Computed values

[PBE] SnNiCuAu (Pmn2_1), +1% uniaxial strain along [001]: atomic volume = 15.6 Å3/atom
[PBEsol] TlCsCl3 (Fm-3m): atomic volume = 33.6 Å3/atom